## reactant complex of the gas-phase ligand exchange SiH(N(CH3)2)3 + BH3 → SiH2(N(CH3)2)2 + BH2N(CH3)2, singlet state
ωB97M-V//ωB97X-D3(BJ) results
remark: not checked against measurements
enthalpy at 298 K relative to the separated reactants: -125.7 kJ/mol

## trimolybdenum silicide (Mo3Si) (Pm-3n), La at the Si position
RPBE on r²SCAN geometries results
remark: not checked against measurements
solution energy (against bulk La and bulk Si): 6.22 eV

## TS3 for Ti–O bond cleavage in Ti(OH)3-OTi(OH)3 (TiO2 cluster model) by aqueous HF2⁻, 2 further explicit waters, etchant at 1 mol/L, a path on which the metal first binds the new group; at this point: Ti-O breaks
ωB97M-V/SMD//B3LYP-D4 results
Ti-O Wiberg bond order (bond to the leaving group): 0.09
intrinsic atomic orbital charge on the central Ti: 1.56 e
intrinsic atomic orbital charge on the leaving O: -0.73 e

## heavily doped GaP (F-43m) with 1.56% substitution of Ga by Cd ([Cd] = 3.9×10²⁰ cm⁻³), periodically doped with neutral impurities, r2SCAN cell parameters from before doping, excluding SOC
TASK on r²SCAN geometries results
remark: not checked against measurements
energy of the conduction valley at L relative to the band edge (undoped host): 0.232 eV
change on doping in the energy of the conduction valley at L relative to the band edge: -0.006 eV
energy of the conduction valley at Γ relative to the band edge (undoped host): 0.797 eV
change on doping in the energy of the conduction valley at Γ relative to the band edge: -0.030 eV

## α-aluminum(III) oxide, complex of Si at the Al position and N at the O position, charge +1, spin 1/2, about C1 symmetry, nucleus: Al with 5 O at 1.86 to 1.97 Å and 1 N at 1.93 Å, 1.93 Å from the atom with the most spin
hybrid DFT (HSE06) results
quadrupole coupling eQVzz/h of ²⁷Al: -3.01 MHz
field-gradient asymmetry η: 0.65
net spin on the atom (in its Voronoi cell): 0.001 electrons
net s spin on the atom (in its PAW sphere): -0.002 electrons
net p spin on the atom (in its PAW sphere): -0.003 electrons
net d spin on the atom (in its PAW sphere): 0.001 electrons

## wurtzite Al0.67Sc0.33N(0001) capacitor with short-circuited W(110) electrodes, 8 cation planes thick, ordered alloy with zigzag chains of the rarer cation, bcc W strained to fit the film, abrupt single-domain model, with 1/3 N added for each outermost cation at its top interface, polarized toward the top interface
LDA on r²SCAN+rVV10 geometries results
remark: not checked against measurements
shift of the top interface's electron barrier from the stoichiometric interface's: 0.09 eV

## amorphous multicomponent oxide with In, Ga and Zn cations in a mole ratio of 2:1:3, O atom (bonded to 3 In and 1 Zn at 2.00 to 2.28 Å), defect-free quenched configuration #7
r²SCAN with semicore states results
remark: such values missed their lab check; a learned potential made the glass
quadrupole coupling C_Q of ¹⁷O: -1.84 MHz

## SiFI3 adsorbed at the Si-terminated ZrSi2(021) surface, indexed with c < a < b
r²SCAN+rVV10//rev-vdW-DF2 results
remark: the same calculation in rev-vdW-DF2 missed its lab check; some starts fell apart, so it may be short-lived
adsorption energy (negative if bound): -0.70 eV
formation energy (against HF(g), SiH4(g), HI(g) and H2(g)): -4.03 eV

## Zr (P63/mmc), C migration by the interstitial mechanism
r²SCAN+rVV10 on rescaled r²SCAN geometries results
remark: the same calculation in r2SCAN missed its lab check on diffusivities
migration barrier for diffusion in three dimensions (without zero-point energy): 2.40 eV
migration barrier for diffusion in three dimensions (with zero-point energy from r2SCAN): 2.37 eV

## the gas-phase oxidative addition Ir(hfac)(CO)2 + HCl → IrH(hfac)Cl(CO)2, hfac: hexafluoroacetylacetonate
ωB97X-D3(BJ) results
activation entropy at 298 K and 1 bar (from separated reactants, singlet path): -138.8 J/(mol K)
zero-point contribution to the activation enthalpy (from separated reactants, singlet path): -0.2 kJ/mol

## the reaction TaI5* → TaI4* + I* on Al-terminated Al3Ta(110) precovered with 7.2 CH3 per nm², 1.4 nm² cell
r²SCAN+rVV10//rev-vdW-DF2 results
remark: the same calculation in rev-vdW-DF2 missed its lab check on clean surfaces' barriers; the layer has a lower arrangement that the search missed; the layer rearranges into a higher form than its reference, and a lower one may exist; only an estimate, as no saddle converged; it binds differently on the clean surface
energy of the transition state less that on the clean surface, both relative to the gas: 1.94 eV

## uncovered (110) face of molybdenum, band of the symmetric C-H stretch of CH3 bonded to Si (one mode per cell) at the reacting site before the step F* + SiMe3* → SiMe3F (earlier: SiMe3F dissociates at its bond to F), cell area 1.1 nm²
r²SCAN+rVV10 results
remark: such values missed their lab check in r2SCAN+rVV10
harmonic wavenumber: 2994 cm-1
anharmonic wavenumber (Morse estimate): 2865 cm-1
harmonic wavenumber with D in place of H: 2150 cm-1

## vanadium(III) nitride (VN) (P-6m2), Be at the vanadium position
RPBE on r²SCAN geometries results
remark: not checked against measurements; a structure wasn't relaxed in its final electronic state
solution energy (against bulk Be and bulk V): 3.24 eV

## amorphous Ga-Zn-O with Ga:Zn = 2:1, O atom (bonded to 2 Ga and 1 Zn; 3.88 Å from the defect) at interstitial H (charge -1; as a hydroxyl; nearest metals Ga at 2.3 Å, Zn at 2.4 Å, Ga at 2.5 Å, Ga at 2.5 Å and Zn at 2.7 Å)
HSE06 on r²SCAN geometries results
remark: such values missed their lab check; a learned potential made the glass; metals trap two of the electrons; includes a lasting rearrangement of the glass
quadrupole coupling C_Q of ¹⁷O: -5.46 MHz

## amorphous In-Ga-O with In:Ga = 1:5, O atom (bonded to 1 In and 2 Ga; 2.55 Å from the defect) at an O vacancy (charge +2; the missing O was bonded to 3 Ga; nearest metals Ga at 1.9 Å, Ga at 2.2 Å, Ga at 2.8 Å, Ga at 3.0 Å and Ga at 3.3 Å)
DFT (r2SCAN) results
remark: not checked against measurements; a learned potential made the glass; includes a lasting rearrangement of the glass; without the cell's charged background, about 0.2 eV higher per unit of positive charge; with the core hole its sign may differ
initial-state O 1s binding-energy shift (relative to its element's mean in the defect-free film): -0.76 eV
initial-state O 1s binding-energy shift (relative to the same atom without the defect): -0.34 eV

## Ge–Ge bond rupture on H₂O attack in aqueous medium (germanium represented by the cluster Ge(GeH3)(OH)2–GeH3), direct reaction in pure water with 2 more waters included explicitly, no intermediate adduct
PBE0-D3(BJ)/SMD//B3LYP-D4 results
remark: this method missed its lab check; the change with temperature is unreliable; ωB97M-V's barriers for Ge and SiGe are far above those from measured etch rates
log10 of the Eyring rate per bond in s⁻¹ (80 °C, in pure water): -9.6
log10 of the Eyring rate per bond in s⁻¹ (160 °C, in pure water): -7.2

## H at an interstitial site in amorphous In-Sn oxide (In:Sn = 1:1 at. ratio), 12 potential electron traps sampled, Fermi level at the conduction band bottom
HSE06 (relaxed in HSE06) results
remark: a learned potential made the glass; not checked against measurements
share of sites whose stable charge is +1: 100 %

## Ge:V (Fd-3m, [V] = 6.8×10²⁰ cm⁻³, 1.56% of Ge sites), neutral dopants in a periodic supercell, undoped r2SCAN lattice parameters, without SOC, CBM taken at L
HSE06 on r²SCAN geometries results
remark: this method missed its lab check
rise of the absorption edge: 0.589 eV
optical effective mass of the holes: 0.354 m_e
unscreened plasma energy: 1.63 eV

## thermal ALD of W on W(110) from WOCl4, then CH3CH2I, then H2, doses: 10 Pa for 2 s then 100 Pa for 10 s then 100 Pa for 10 s, with 5 s purges
a mean-field microkinetic model on optB88-vdW//rev-vdW-DF2 (worse than guessing on published processes) results
remark: this model missed its lab check; no growth of W, with solid C favoured; that may be false, as this functional puts deposition too far uphill
net W growth per cycle (100 °C): 0.00 atoms/nm²

## reaction AlH(iPr-amd)* → AlH* + iPr-amd* on Al/Cu-terminated η2-CuAl(001) (axes b < c < a), iPr-amd: N,N'-diisopropylacetamidinate
rev-vdW-DF2 results
remark: this method missed its lab check; the barrier may be far too high, as the path may not begin at the reactant's lowest pose
activation barrier from the adsorbed reactant: 0.95 eV

## an O vacancy with added NH near the interface of amorphous La2O3 on amorphous SiO2, 0.5 Å into the amorphous La2O3 from interface 1
DFT (r2SCAN) results
remark: one site in one model; a metastable level in HSE06; the passivant doesn't stay bonded at the defect; includes a wider rearrangement of the stack; its depth differs with its charge; the same calculation in HSE06 missed its lab check
transition level above valence band of amorphous La2O3 (-1/-2): 2.57 eV

## C-type scandium sesquioxide, Ni interstitial
r²SCAN with HSE06 band edges results
remark: a lower state may be missing; a further charge may be stable; the carriers may be the host's own; a charge may not be stable
highest stable charge: 4 e

## gaseous SnCl4(PH3), name: tetrachloro(phosphine)tin
G0W0@ωB97X-D3(BJ)//ωB97X-D3(BJ) results
binding energy of occupied level 1 (counted from the highest, with levels of like energy grouped): 10.9 eV

## rhodium aluminide (RhAl) (Pm-3m), Ar_i migration
PBEsol + harmonic transition-state theory on rescaled r²SCAN geometries and vibrations results
remark: not checked against measurements; the small cell strains the interstitial, raising its energy; the small cell strains the saddle, raising its energy; a lower path may have been missed; most of the impurity would be trapped at vacancies, so a measured diffusivity would be lower
log10 of the diffusivity in m²/s (100 °C): -9.8
log10 of the diffusivity in m²/s (400 °C): -8.6
log10 of the diffusivity in m²/s (800 °C): -8.1
activation energy of diffusion (Arrhenius slope at 400 °C): 0.20 eV
log10 of the diffusion prefactor D0 in m²/s (400 °C): -7.1

## short-circuited Ru(0001)/Hf0.5Zr0.5O2(001)/Ru(0001) capacitor with a polar Pca2_1 film, t_FE = 8 cation layers, ordered cations, hcp-Ru strained to the FE lattice, abrupt monodomain model, P vs. cubic fluorite
TASK on r²SCAN+rVV10 geometries results
remark: the same calculation in r2SCAN+rVV10 missed its lab check; the electrode is strained by up to 5.9%; includes any change in the interface's bonding
change in the electron barrier on polarization switching (pointing away from the electrode minus toward it): -0.54 eV

## α-cristobalite SiO2(101) surface with 4.9 single silanols/nm², etch step (*O)SiF2(CH3) + HF(g) + H2O(g) → *OH + H2O(g) + SiF3(CH3)(g) (HF breaking the last Si-O back bond, with H2O as the proton's relay), 1.63 nm² surface cell
r²SCAN+rVV10 results
Si-F distance at the transition state (a bond that the reaction forms): 1.64 Å
O-H distance at the transition state (a bond that the reaction forms, shorter of two): 0.96 Å
O-H distance at the transition state (a bond that the reaction forms, longer of two): 1.05 Å
F-H distance at the transition state (a bond that the reaction breaks): 2.10 Å
O-H distance at the transition state (a bond that the reaction breaks): 1.45 Å
Si-O distance at the transition state (a bond that the reaction breaks): 1.92 Å

## uncovered (111) face of aluminum, band of the Mo-F stretch of F bonded to Al and Mo (mixed with the Al-F stretch of F bonded to Al and Mo; the highest in wavenumber of 3 such; one mode per cell) at the reacting site after the step MoF6 → MoF5* + F*, cell area 1.1 nm²
DFT-PBEsol results
remark: not checked against measurements; the product may have lower forms
infrared intensity (per cell, field normal to the surface): 0.0 km/mol

## reaction Al(acac)(CH3)* → Al(acac)* + CH3* on Al/Cu-terminated θ-CuAl2(101), acac: acetylacetonate
r²SCAN+rVV10//rev-vdW-DF2 results
remark: the same calculation in rev-vdW-DF2 missed its lab check
activation barrier from the adsorbed reactant: 0.86 eV

## atomic Cl adsorbed on Si-terminated IrSi(011) (axes b < a < c) precovered with 19.1 Ir per nm², 1.57 nm² cell
r²SCAN+rVV10//rev-vdW-DF2 results
remark: the same calculation in rev-vdW-DF2 missed its lab check on clean surfaces
adsorption energy (negative if bound): -3.38 eV
change in adsorption energy from the clean surface (positive if weaker): 0.42 eV

## near-interface V_S–F complex for h-BN on single-layer MoS2, located in the single layer of MoS2, 1.5 Å off interface #1
r²SCAN+rVV10 results
remark: one site in one model; the defect moves or rebonds away from this site; includes a wider rearrangement of the stack; not checked against measurements
binding energy (positive if bound) relative to a free F atom (charge 0 before and after): 4.50 eV
binding energy (positive if bound) relative to a free F atom (Fermi level at the VBM of monolayer MoS2): 5.57 eV
binding energy (positive if bound) relative to a free F atom (Fermi level at mid-gap of monolayer MoS2): 4.71 eV

## molybdenum monophosphide (MoP) (P-6m2), freestanding 3.02-nm-thick (0001)-oriented thin film, conduction along [11-20] at 300 K, ordered array of 5.5 nitrogen adatoms per nm² on the upper face of 19 atomic layers ending in molybdenum on both sides
DFT (r2SCAN) results
remark: not checked against measurements
ballistic conductance per width: 19.7 G₀/nm
ballistic conductance per cross-sectional area: 0.507 ×10¹⁵ S/m²
ratio to the bulk's ballistic conductance per area: 0.845
ratio to the bulk's conductivity (at the same constant relaxation time): 0.565
ratio to the clean film's ballistic conductance (along the same crystal direction): 0.887

## bare amorphous InGaZnO4, one impact of a neutral 5 eV F atom, incident along the normal, aimed at a point 0.1 Å from the highest In atom, on a line that passes 1.69 Å from O at the top and 0.10 Å from In 1.2 Å below the top, slab at 0 K, depths below the host's highest atom, negative above it
r²SCAN molecular dynamics results
remark: the total energy wasn't well conserved; one trajectory, not a mean; a learned potential made the glass
kinetic energy of the slab (at 56.4 fs): 1.64 eV
kinetic energy of the slab (at 74.4 fs): 1.29 eV
kinetic energy of the slab (at 115 fs): 2.13 eV
kinetic energy of the slab (at 155.7 fs): 1.84 eV